Simulation summary

(110) facet of ZnF<sub>2</sub>, reaction Zn(CF3COO)* + F* + CF3COOH(g) → Zn(CF3COO)2* + HF(g) at a top Zn atom (originally bonded to 5 F), 1.65 nm² cell
functional: r2SCAN+rVV10
remark: not checked against measurements; a state may be metastable
ligand-uptake reaction energy: -0.10 eV

HfF4(100), reaction Hf(NH2)3* + F* + NH3(g) → Hf(NH2)4* + HF(g) at a top Hf atom (originally bonded to 6 F), 1.52 nm² cell
functional: ωB97M-V//r2SCAN+rVV10
remark: not checked against measurements
ligand-uptake reaction energy: 1.17 eV

GaF<sub>3</sub>(01-12) slab at its fivefold-coordinated site, reaction Ga(CF3COO)* + F* + CF3COOH(g) → Ga(CF3COO)2* + HF(g) at a top Ga atom (originally bonded to 5 F), 2.01 nm² cell
functional: rev-vdW-DF2//r2SCAN+rVV10
remark: not checked against measurements; a state may be metastable
ligand-uptake reaction energy: 0.01 eV

(111) facet of CdF<sub>2</sub>, reaction CdBr* + F* + SiBr4(g) → CdBr2* + SiFBr3(g) at a top Cd atom (originally bonded to 7 F), 1.50 nm² cell
functional: HSE06-D3(BJ)//r2SCAN+rVV10
remark: not checked against measurements
ligand-uptake reaction energy: -1.55 eV

AlF<sub>3</sub>/α-AlF<sub>3</sub>(01-12) with one AlF<sub>3</sub> unit added, reaction Al(CF3COO)2* + F* + CF3COOH(g) → Al(CF3COO)3* + HF(g) at the added Al atom (originally bonded to 5 F), 1.92 nm² cell
functional: ωB97M-V//r2SCAN+rVV10
remark: not checked against measurements; a state may be metastable
ligand-uptake reaction energy: 0.03 eV

m-ZrO<sub>2</sub>(-111) fluorinated to 18.0 F per nm², reaction Zr(OCH3)3* + F* + CH3OH(g) → Zr(OCH3)4* + HF(g) at a top Zr atom (originally bonded to 6 F; already out on the surface, 6.4 Å from its lattice site), in a rebuilt form of the surface, 1.33 nm² cell
functional: ωB97M-V//r2SCAN+rVV10
remark: not checked against measurements; includes a rearrangement of the surface; the surface has many rebuilt forms, and lower ones may exist; the surface is metastable, as it has a lower form
ligand-uptake reaction energy: 0.24 eV

ZrF<sub>4</sub> (amorphous), reaction Zr* + NH3(g) → Zr(NH3)* at a top Zr atom (originally bonded to 6 F), 1.39 nm² cell
functional: HSE06-D3(BJ)//r2SCAN+rVV10
remark: not checked against measurements; one site of one small amorphous model
ligand-uptake reaction energy: -1.57 eV

fluorinated α-Al2O3(0001), with 10.2 F per nm², reaction AlI* + F* + HI(g) → AlI2* + HF(g) at a top Al atom (originally bonded to 3 F and 3 O), in a rebuilt form of the surface, 1.37 nm² cell
functional: ωB97M-V//r2SCAN+rVV10
remark: not checked against measurements; a state may be metastable; the surface has many rebuilt forms, and lower ones may exist
ligand-uptake reaction energy: 0.63 eV